Simulation summary

1. Mn2Sb2O7 (Fd-3m): PBEsol+DMFT (remark: not the ground state) largest paramagnetic-state d-shell local moment at long times 4.897 μB, instantaneous d-shell moment (maximum over sites) 4.907 μB
2. Cd2MgSSe2 (Imm2, no. 44), Sb_Se, 1 in 10: SevenNet-l3i5 (machine-learned potential) energy of substitution 1.90 eV
3. In2CuS2Se2 (C2, no. 5), Se_Cu^{0}, 35-atom cell, from the pure elements: DFT-LDA (remark: doubtful: it includes the strain energy of another functional's geometry) formation enthalpy 0.99 eV
4. ordered Sr0.25Ca0.75Au (P4/mmm, no. 123), Ca_Au^{0}, 32-atom cell, from the pure elements: HSE06 hybrid DFT (remark: doubtful: it includes the strain energy of another functional's geometry) formation enthalpy 2.18 eV
5. CuI (P-3m1), sheet, 1 layer: HSE06+D3 mean distance to the closest neighbouring atom 2.625 Å, separation of the outermost nuclei along the surface normal 3.759 Å, lattice parameter a 4.186 Å
6. Y3As2Bi (P-3m1, no. 164), (10-10) surface, 7.2 Å film: r2SCAN meta-GGA electron affinity χ 3.63 eV
7. Al3RuHf2 (P63/mmc, no. 194): r2SCAN meta-GGA lattice parameter a 5.224 Å, unit-cell parameter c 8.442 Å, mass density 8.971 g/cm^3, mean distance to the closest neighbouring atom 2.727 Å, shortest interatomic distance 2.595 Å
8. Al6PAs3Sb2 (P3m1), neutral Al vacancy (site 6 of 6), 48-atom cell: DFT (PBEsol) (remark: doubtful: the moment doesn't fit the electron count, so bands are partly filled on this k-mesh) net spin magnetic moment per cell 0.515 μB, largest local spin magnetic moment μ_spin 0.039 μB
9. Al4Ni3Co2Ti (P4mm, no. 99): HSE06 hybrid DFT near-Fermi-level density of states (DOS, window half-width ≈ 0.4 eV) 0.405 states/eV per atom
10. ordered Ga0.4Al0.6As (Cm, no. 8), (010) surface, 4.0 Å film: DFT (PBEsol) surface energy 0.63 J/m^2
11. ZnCaSrPAs (Cmc21, no. 36), In_Zn, 1 in 6: optB88-vdW theoretical widest band gap in the vicinity of the Fermi level 0.779 eV, theoretical HOMO-LUMO gap 0.000 eV
12. VZrGe (I4/mmm, no. 139), (001) surface, 21.6 Å film: HSE06 hybrid DFT E_vac − EF 2.93 eV
13. BZrN2Cl (I-4m2): r2SCAN meta-GGA E_form -1.39 eV atom⁻¹
14. ordered Y2NiSi1.5Ge0.5 (Cm, no. 8): WC (remark: doubtful: it includes the strain energy of another functional's geometry) E_form -0.89 eV atom⁻¹
15. tetragonal HfO2, W_Hf, 1 in 16: DSH theoretical widest band gap in the vicinity of the Fermi level 4.334 eV, theoretical HOMO-LUMO gap 4.334 eV, net spin magnetic moment per cell 2 μB, largest local spin magnetic moment μ_spin 1.177 μB; vs experiment: undoped HfO2 (monoclinic, P21/c): band gap 5.8 eV
16. Sn2RhNiLa (P4/nmm, no. 129), (100) surface, 8.8 Å film: HSE06 hybrid DFT E_vac − EF 4.11 eV